transition-state theory on r2SCAN+rVV10 (no better than guessing on published processes) gives the initial uptake of HfCl4 after the inhibitor butyl(dimethylamino)dimethylsilane (100 Pa; a layer with a one-molecule gap in each cell wherever it stays) on bare W(110) versus amorphous Si3N4 with 4.3 NH2 and 4.3 NH per nm² (precursor at 10 Pa) (remark: this method missed its lab check on sticking probabilities; first steps on ideal surfaces, not a film's selectivity; one patch of a glass that a learned potential made; the slab has a lower form; this approach missed its lab check on selectivity; uptake on Si3N4 may be too high; uptake on W(110) is rough) a log10 uptake rate on W(110) minus log10 uptake rate on Si₃N₄ at 150 °C of -0.2, a log10 uptake rate on W(110) minus log10 uptake rate on Si₃N₄ at 250 °C of -0.7 and a log10 uptake rate on W(110) minus log10 uptake rate on Si₃N₄ at 350 °C of -1.2.